First-principles data

Compound	Space group	System	Theory	Remark	Result
TiGe3Si2N8	Pm, no. 6	S on the N site (SN) (site 2 of 8), 1 of 24 replaced	PBE+rVV10L	doubtful: it includes the strain energy of another functional's geometry	substitution energy 2.30 eV
Ag	Fm-3m	-	PBE	-	density of states within about 0.2 eV of the Fermi level 0.255 states/eV per atom; mean Fermi velocity 14.44 10⁵ m/s